With HSE06 ΔSCF on r2SCAN+rVV10 geometries, we obtain for an O atom (in C3H9O4Si; bonded to O and Si) of the adsorbed product of the step O-SiHMe(OEt)* + O3 → O-SiH(OEt)(OOOMe)* (earlier: SiHMe(OEt)2 binds at O-H and loses OEt as EtOH) on low-cristobalite SiO₂ (101) facet terminated by single silanols at 4.9/nm² (surface coverage 0.61 nm⁻²) (remark: its lab check passed, but had no case like this; the product may have lower forms; less sure, as electrons probably drifted into a level that the hole pulls down) an E_B(O 1s) (adsorbate-free surface E_vac = 0, calibrated to one experimental line) of 538.51 eV and an E_B(O 1s) − E_B(substrate O 1s) of 0.56 eV.
With PBEsol ΔSCF on r2SCAN+rVV10 geometries, we obtain for a surface O atom (bonded to 3 Zn, and to Al of the adsorbate; 0.1 Å above the adsorbate-free surface's top heavy atom; O-Zn 2.00 to 2.12 Å, O-adsorbate Al 1.81 Å) beside the adsorbed product of the step AlMe2(OiPr) → AlMe(OiPr)* + Me* on bare wurtzite ZnO(10-10) (coverage 0.75 per nm²) (remark: its lab check passed, but had no case like this; the product may have lower forms) an E_B(O 1s) (adsorbate-free surface E_vac = 0, calibrated to one experimental line) of 535.75 eV and an E_B(O 1s) − E_B(substrate O 1s) of 0.14 eV.
With r2SCAN ΔSCF on r2SCAN+rVV10 geometries, we obtain for a surface O atom (bonded to 2 Ti, and to Ti of the adsorbate; 0.8 Å below the adsorbate-free surface's top heavy atom) beside intact adsorbed TiCl4 on hydroxylated anatase TiO₂(001) at a terminal OH coverage of 4.7 nm⁻² (surface coverage 0.78 nm⁻²) (remark: its lab check passed, but had no case like this; the real surface's full reconstruction is left out; a bond of the surface opens) an E_B(O 1s) (adsorbate-free surface E_vac = 0, calibrated to one experimental line) of 536.28 eV, an E_B(O 1s) − E_B(substrate O 1s) of 0.63 eV, an O 1s CLS in the initial-state approximation, relative to the substrate peak of 0.40 eV and a final-state term of ΔE_B(O 1s) relative to the substrate peak of 0.23 eV.
Calculations on a surface O atom (bonded to 3 Al; 2.4 Å below the adsorbate-free surface's top heavy atom) beside reacted HfCl4 (split into Cl3Hf (on F) and Cl (on Al)) on fluorinated α-phase Al₂O₃(11̄02) with terminal F at 8.2 nm⁻² and bridging F at 8.2 nm⁻² (surface coverage 0.82 nm⁻²) with HSE06 ΔSCF on r2SCAN+rVV10 geometries (remark: its lab check passed, but had no case like this; the surface is metastable, as it has a lower form; other products may be lower) yield an E_B(O 1s) (adsorbate-free surface E_vac = 0, calibrated to one experimental line) of 540.01 eV and an E_B(O 1s) − E_B(substrate O 1s) of -1.20 eV.
Calculations on a surface O atom (bonded to 2 Hf, and to Zr of the adsorbate; 0.6 Å below the adsorbate-free surface's top heavy atom) beside the adsorbed product of the step O-H* + O-Zr(OH)3* → (O)2Zr(OH)2* + H2O (earlier: ZrCl4 binds at O-H and loses Cl as HCl, then H2O replaces the grafted group's Cl with OH, releasing HCl (three times)) on hydroxylated m-HfO₂(1̄11) with terminal and bridging OH coverages of 2.3 and 2.3 nm⁻² (surface coverage 0.76 nm⁻²) with PBEsol ΔSCF on r2SCAN+rVV10 geometries (remark: its lab check passed, but had no case like this; the product may have lower forms) yield an E_B(O 1s) (adsorbate-free surface E_vac = 0, calibrated to one experimental line) of 535.60 eV and an E_B(O 1s) − E_B(substrate O 1s) of 0.25 eV.
With r2SCAN ΔSCF on r2SCAN+rVV10 geometries, we obtain for an O atom (bonded to C and Si, and to Zr of the surface; accepting an H bond from O; one of 3 alike) of intact adsorbed Si(nPr)(OMe)3 on hydroxylated monoclinic ZrO2(-111), with 4.5 bridging OH per nm² (coverage 0.75 per nm²) (remark: its lab check passed, but had no case like this; a bond of the surface opens) an E_B(O 1s) (adsorbate-free surface E_vac = 0, calibrated to one experimental line) of 537.43 eV, an E_B(O 1s) − E_B(substrate O 1s) of 2.77 eV, an O 1s CLS in the initial-state approximation, relative to the substrate peak of 1.60 eV and a final-state term of ΔE_B(O 1s) relative to the substrate peak of 1.17 eV.
With r2SCAN ΔSCF on r2SCAN+rVV10 geometries, we obtain for a surface O atom (bonded to H and 3 La, and to Hf of the adsorbate; donating an H bond to N; 0.2 Å below the adsorbate-free surface's top heavy atom) beside the adsorbed product of the step O-Hf(NEtMe)3* + H2O → O-Hf(NEtMe)2(OH)* + HNEtMe (earlier: Hf(NEtMe)4 binds at O-H and loses NEtMe as HNEtMe) on hydroxylated hexagonal La2O3(0001), with 10.0 OH per nm² (coverage 0.83 per nm²) (remark: its lab check passed, but had no case like this; one of several forms of this termination; the surface is metastable, as it has a lower form; the product may have lower forms; a little less sure, as it converged slowly) an E_B(O 1s) (adsorbate-free surface E_vac = 0, calibrated to one experimental line) of 533.93 eV.